{"compound": "bare Ir(111)", "system": "surface Ir atom (bonded to 9 Ir, and to Cl of the adsorbate; level with the adsorbate-free surface's top heavy atom; one of 5 alike) beside the adsorbed product of the step WCl5 → WCl4* + Cl*, coverage 0.98 per nm²", "method": "r2SCAN ΔSCF on r2SCAN+rVV10 geometries", "remark": "its lab check passed, but had no case like this; the product may have lower forms", "Ir 4f7/2 core-level binding energy relative to EF (calibrated against one experimental peak) [eV]": 60.52, "Ir 4f7/2 relative binding energy (substrate line set to zero) [eV]": -0.29, "Ir 4f7/2 CLS in the initial-state approximation, relative to the substrate peak [eV]": -0.31, "final-state (screening) contribution to the Ir 4f7/2 binding energy shift from the substrate line [eV]": 0.02}